## YTeH (P63/mmc)
HSE results
computed band gap: 2.37 eV

## chalcopyrite silver aluminium sulfide
AFQMC results
cohesive energy: 4.079 eV/atom